compound & space group & case & method & remark & result \\
\hline
magnesium aluminate spinel & Fd$\bar{3}$m & Pd$_\text{Al}$ & r²SCAN with HSE06 band edges & - & maximum stable charge state 1 e; lower end of the stable charge-state range -3 e \\
tetragonal MgZnSe$_{2}$ & P$\bar{4}$m2 & W$_\text{Mg}$, alloy with an ordered atomic arrangement & HSE06 & - & maximum stable charge state 2 e; lower end of the stable charge-state range 0.00 e \\
sphalerite-type cadmium telluride & - & Au$_\text{i}$ & DD-RSH-CAM & a lower state may be missing; this method missed its lab check & maximum stable charge state 1 e; lower end of the stable charge-state range 0.00 e \\
tetragonal barium titanate & P4mm & Mn$_\text{Ba}$ & r²SCAN with HSE06 band edges & the perfect host is probably unstable at 0 K; a further charge may be stable; the carriers may be the host's own; a charge may not be stable; this method missed its lab check & maximum stable charge state 2 e \\
rhombohedral lanthanum aluminate & - & Au$_\text{La}$ & r²SCAN with HSE06 band edges & a lower state may be missing; a further charge may be stable & maximum stable charge state 1 e \\
bixbyite dysprosium oxide & - & Fe$_\text{i}$ & r²SCAN with HSE06 band edges & a lower state may be missing; a charge may not be stable; the carriers may be the host's own & maximum stable charge state 5 e \\
Ge4Se3S & P-1 & interstitial Au, an ordered alloy & HSE06 & a lower state may be missing; a further charge may be stable; this method missed its lab check & maximum stable charge state 1 e; lower end of the stable charge-state range 0.00 e \\
cubic InAl$_{3}$As$_{4}$ & P$\bar{4}$3m & O$_\text{As}$, alloy with an ordered atomic arrangement & r²SCAN with HSE06 band edges & this method missed its lab check & maximum stable charge state 1 e; lower end of the stable charge-state range -1 e \\
α-quartz silica & P3$_{2}$21 & Ag$_\text{Si}$ & HSE06 & a further charge may be stable; the carriers may be the host's own; a charge may not be stable & maximum stable charge state 3 e \\
ordered GeSe$_{0.25}$S$_{0.75}$ & P-1, No. 2 & Gd on the Ge site, alloy with ordered site occupancy, 2i crystallographic site with 3 adjacent sulfur atoms, 2.44 Å away on average & r²SCAN+rVV10 with HSE06 band edges & a further charge may be stable; this method missed its lab check & maximum stable charge state 1 e; lower end of the stable charge-state range 0.00 e \\
Aurivillius-phase strontium bismuth tantalate & Cmc2$_{1}$ & C$_\text{Bi}$ & HSE06 & not checked against measurements & maximum stable charge state 1 e; lower end of the stable charge-state range 0.00 e \\
cubic Ga$_{7}$AlAs$_{8}$ & F$\bar{4}$3m & Ag$_\text{Al}$, alloy with an ordered atomic arrangement & HSE06 & a further charge may be stable & maximum stable charge state 0.00 e; lower end of the stable charge-state range -2 e \\